Computed values

isolated Mo adatom on Ru(0001) with 25% Pd in the top layer
functional: r²SCAN+rVV10
remark: the added element's arrangement is assumed
shortest distance to an Ru atom at the transition state of the lowest-barrier hop: 2.13 Å
transition-state height above the clean surface's topmost atom, for the lowest-barrier hop: 1.64 Å
QTAIM (Bader) charge at the saddle point of the lowest-barrier hop: 0.56 e
magnitude of the adatom's Hirshfeld magnetic moment (spin only) at the easiest hop's transition state: 0.61 μ_B